DFT results

1. ordered Ta0.5Nb0.5As0.5P0.5 [Imm2, orthorhombic], ε_biax = +1% in the (100) plane: PBE longest distance from Ta to its first shell of neighbours 2.646 Å, strain normal to the (100) plane -0.822 %
2. Mg6SeTe5 [P3m1, trigonal]: LDA electron effective mass 0.19 electron masses